DFT results

Task: estimate the MEAM (force field) result for MnFe2CoNi2 (P4/mmm).
Answer: polycrystalline shear modulus in the Voigt-Reuss-Hill approximation 63.29 GPa, VRH Young's modulus 170.2 GPa, single-crystal elastic constant C11 330.3 GPa, single-crystal elastic constant C12 77.29 GPa, single-crystal elastic constant C13 140.6 GPa and single-crystal elastic constant C33 265.8 GPa

Task: estimate the vdW-DF-cx result for the (100) surface of CaFePN (P4/nmm) (3.6 Å film).
Answer: net spin moment 0.37 μB/atom

Task: estimate the PBEsol result for Sn substituting for Ti (next to 3 C) in Ti5Al2C2N (R-3m) (1 in 20).
Answer: substitutional energy 4.03 eV

Q: What does HSE06 give for a neutral mercury-on-zinc antisite (HgZn) (site 4 of 4) in Hg1 Se1 Te2 Zn2 (P3m1, #156) (relative to the pure elements, supercell of 36 atoms) (remark: doubtful: it includes the strain energy of another functional's geometry)?
A: The energy of formation is 0.88 eV.

Task: estimate the PBEsol result for a neutral vacant molybdenum site (VMo) (next to 6 N) in C2 Mo3 N2 Ti1 (P-6m2, #187) (32 atoms per supercell).
Answer: DOS within ~0.4 eV of EF 0.630 states/eV per atom

Task: estimate the PBEsol result for nitrogen at the oxygen position (NO) in Mg1 O1 Zr3 (Pm-3m, #221) (on 1 of 8 sublattice sites).
Answer: calculated gap between the highest occupied and lowest unoccupied levels 0.000 eV

Task: estimate the PBEsol result for Al2 Sc3 Zn1 (P4/mmm, #123).
Answer: DOS within ~0.2 eV of EF 0.532 states/eV per atom, polycrystalline shear modulus in the Voigt-Reuss-Hill approximation 48.81 GPa, VRH Young's modulus 122.3 GPa, single-crystal elastic constant C11 116.1 GPa, single-crystal elastic constant C12 61.11 GPa and single-crystal elastic constant C13 72.54 GPa

Task: estimate the HSE06 result for phosphorus at the oxygen position (PO) (site 7 of 9) in alpha-La2W2O9 (on 1 of 18 sublattice sites).
Answer: lattice parameter along the a axis 7.093 Å, b 7.360 Å, cell length c 7.386 Å, d_avg (doped site to nearest atom) 2.304 Å and volume change per atom 3.368 %